formula	space group	system	functional	remark	result
BaO7Te2Zn	Ama2	Va_Te^×, Wyckoff position 4b (0.25, 0.43, 0.25), in the Te-rich limit	r2SCAN	-	formation energy E$_f$ 5.27 eV
BaScCo$_4$P$_4$	P4/mmm	(100) slab, top layer ScCo$_2$P$_2$, then BaCo$_2$P$_2$ and, on the other side, top layer BaCo$_2$P$_2$, then ScCo$_2$P$_2$	r2SCAN	-	mean surface energy γ 1.56 J m-2; isotropic part of the mean tensile surface stress 0.5 N/m
SrAgAsO4	Cmcm	F on O's site, site 8f at 0 0.25 0.56	r²SCAN with HSE06 band edges	-	(-/+) thermodynamic transition level above the valence band edge 1.76 eV; (-/+) thermodynamic transition level below the conduction band edge 1.36 eV
HfZrO4	Pc	Y on Zr's site, an ordered alloy	PBE0	the host may rearrange around Y_Zr(+1)	(0/+) thermodynamic transition level above the valence band edge 0.80 eV